Calculated properties

surface-hydroxylated m-ZrO$_{2}$(001) (7.5 OH_br/nm²), surface Zr atom (bonded to 6 O, and to O of the adsorbate; 1.1 Å below the adsorbate-free surface's top heavy atom) beside the adsorbed product of the step O-Hf(NEtMe)3* + H2O → O-Hf(NEtMe)2(OH)* + HNEtMe (earlier: Hf(NEtMe)4 binds at O-H and loses NEtMe as HNEtMe), areal coverage of 0.93 per square nanometer | r²SCAN on r²SCAN+rVV10 geometries (remark: the product may have lower forms) | Bader charge on Zr in the ground state 2.66 e | Bader charge on core-ionised Zr, counting the hole's positive charge 2.72 e